Computed values

| formula | case | functional | remark | ΔBE(In 3d) relative to the In mean in the defect-free film [eV] |
|---|---|---|---|---|
| amorphous InGaZnO4 of low density (4.75 g/cm³) | In atom (neighbours O at 2.00, 2.04, 2.06 and 2.32 Å; nearest metal Zn at 2.96 Å; 2.68 Å from the defect) at an O vacancy (charge +2; the missing O was bonded to 2 In and 1 Zn; nearest metals In at 2.5 Å, Zn at 2.6 Å, In at 2.7 Å, Ga at 3.3 Å and Ga at 3.6 Å) | r²SCAN ΔSCF | not checked against measurements; a learned potential made the glass; the structure isn't a minimum in HSE06; includes a lasting rearrangement of the glass; without the cell's charged background, about 0.2 eV higher per unit of positive charge | 0.81 |